Formula; Symmetry; Theory; Heat of formation [eV atom⁻¹]; measured
Be1 Co1 W1; Imma; r²SCAN; -0.14; -
C3 N6 Sn2; R3c; r²SCAN; 0.16; -
ScHfNb2C4; P2/m; r²SCAN; -0.83; -
C2 Te1 Y2; Cmcm; r2SCAN+rVV10; -0.97; -
Cu1 N16 Na15 O16 Si16; P1; r²SCAN; -1.87; -
ordered MgIn0.2Ga1.2Al0.6Te4; C2; r²SCAN; -0.63; -
B2 Co1 Ge1 Mn4; I4/mcm; revTPSS; -0.36; -
Ge1 Nb2 Te4; P21/c; r2SCAN+rVV10; -0.55; -
Ge1 Mo1 O24 P6 Ti2; R3; r2SCAN+U+rVV10; -2.48; -
Co1 Ge4 Ni3; Pmn21; r²SCAN; -0.23; -
As2 B3 Ba1 N3 Zn2; P321; r²SCAN; -1.02; -
Au4 Br1 Cs4 K1; P4/mmm; r2SCAN+rVV10; -0.65; -
δ-LiAlO2; -; r²SCAN; -2.94; LiAlO2 (γ, P41212): formation enthalpy = -1188.7 kJ/mol (298.15 K, solution calorimetry)
Ca4As2O; I-42d; r2SCAN+rVV10; -1.77; -
Ba4 Er1 O12 Ru3; C2/m; r²SCAN; -2.41; -
Cl2 Cs1 Cu1; I4/mcm; r²SCAN; -1.45; -